DFT results

Compound  Symmetry  Method  Result
FeB-type YCu  -  DFT-r2SCAN  colour CIELAB (L*) 78; colour CIELAB (a*) 0.00; colour CIELAB (b*) 7; colour CIELAB (C*) 7
monoclinic AsAtO5  Cc  DFT-r2SCAN  mean Bader basin volume (As) 7.9 Å³; mean Bader basin volume (At) 15.1 Å³; mean Bader basin volume (O) 17.1 Å³
hexagonal Ca2NAt  P6_3/mmc  DFT-r2SCAN  distance to the next valence band 0.00 eV
cubic Rh3Sb  Pm-3m  DFT-HSE06  calculated band gap 0.00 eV
rhombohedral In5Cl9  R-3c  r²SCAN+rVV10  nearest neighbours (In–Cl) 2.43 Å
tetragonal Ir8In  I4/mmm  DFT-r2SCAN  permittivity at 633 nm (ε1) -15; permittivity at 633 nm (ε2) 36
monoclinic Na2Rh3O6  C2/m  DFT-r2SCAN  states at the Fermi level 0.32 per eV per atom
hexagonal MoSeS  P-6m2  r²SCAN+SOC  valence spin splitting 0.00 meV; conduction spin splitting 3 meV